FeBrCl in Cmc21, carriers: electrons by hybrid DFT (HSE06) (remark: or more, without spin-orbit coupling) → HSE06 electron effective mass along the heaviest direction 50 m₀